Simulation summary

borosilicate glass with an atomic ratio B:Si = 4:15 (modeled as Si30B8O72), reaction Si-O + HF → Si-F + H-O of one molecule with one Si-O bond, attack at the Si of one SiO4 unit, 1.63 Å bond taken as typical, leaving O shared by 2 Si with a bridging angle of 124° / r2SCAN+rVV10 (remark: not checked against measurements; the glass is a bond-switching model) / energy of the molecular precursor state relative to the gas-phase molecule plus the empty glass: -0.44 eV
Zr2Al2O7 glass, reaction Zr-O + H2O → Zr-OH + H-O of one molecule with one Zr-O bond, attack on Zr bonded to 8 O, cleaving one typical 2.06 Å bond to O that links 3 Zr, at 111° and 121° to that bond / PBE0-D3(BJ) on r2SCAN+rVV10 geometries (remark: not checked against measurements; a learned potential made the glass; other bonds change too; the search is unsure in glasses with a metal) / energy of the molecular precursor state relative to the gas-phase molecule plus the empty glass: 0.66 eV